DFT results

1. potassium sodium copper antimonide KNa4CuSb2 in R-3m: SevenNet-0 (machine-learned potential) energy relative to the composition-weighted average of K5CuSb2 and Na5CuSb2 in their R-3m forms -13.15 meV/atom
2. potassium sodium copper antimonide K4NaCuSb2 in R-3m: SevenNet-0 (machine-learned potential) (remark: doubtful: the cell and its end members may not have kept one structure) energy relative to the composition-weighted average of K5CuSb2 and Na5CuSb2 in their R-3m forms 31.13 meV/atom